Calculations on Mg4Cu3Sn4 [#115] with r2SCAN meta-GGA yield a ΔH_f of -0.13 eV per atom. Calculations on Na2CrTiN4 [#82] with r2SCAN meta-GGA yield a ΔH_f of -0.77 eV per atom. Calculations on Hf3NbC2N2 [#166] with r2SCAN meta-GGA yield a ΔH_f of -1.42 eV per atom. Calculations on Be9Te6Se2Br2 [#25] with r²SCAN+rVV10 yield a ΔH_f of -0.63 eV per atom.